{"formula": "Ta4AlGe", "sg": "No. 97", "case": "neutral Ta vacancy defect (Vac_{Ta}), 24-atom simulation cell", "xc": "r2SCAN", "density of electronic states g(E) within roughly 0.4 eV on either side of the Fermi level [states/eV per atom]": 0.538}